DFT results

- LaIrIn (P-62m), (10-10) facet: PET-MAD ΔE_ads of undissociated N2 (relaxed and computed with an ML potential) -0.38 eV
- PbMg2SnO6 (R-3), (0001) facet: r²SCAN+rVV10 ionization potential (semilocal DFT) 6.23 eV, electron affinity (semilocal DFT) 4.04 eV
- CsCu2Si (P63/mmc), (0001) facet: r²SCAN+rVV10 E_vac − EF 1.6 eV
- Ti3As2S6 (R-3m), (0001) surface: r²SCAN+rVV10 surface energy 0.2 J/m^2
- Ba2Rh (R-3m): DFT (PBE) mean atomic volume 43 Å³ per atom
- SrHgO2 (R-3m): QSGW minimum direct band gap (QSGW) 6.43 eV
- 2H-CuAlO2 (P63/mmc), (10-10) surface: r2SCAN meta-GGA ionization energy calculated with the slab's functional 5.26 eV, electron affinity (EA) from the exchange-correlation functional used for the slab 3.01 eV
- uranyl molybdate (P21/m): r²SCAN+rVV10 mass density 6.99 g/cc, formation energy with respect to competing phases 79 meV atom⁻¹, cohesive energy per atom 6.24 eV/atom